First-principles data

## wurtzite aluminium nitride, pair made of a Ga-on-Al substitution and a N self-interstitial, charge +1, spin 1, about Cs symmetry, nucleus: Al with 4 N at 1.86 to 1.90 Å, 5.28 Å from the atom with the most spin, mean of 2 alike
PBEsol on HSE06 geometries results
²⁷Al nuclear quadrupole coupling constant (NQCC): -2.63 MHz
net spin within the atom's Voronoi cell: 0.005 electrons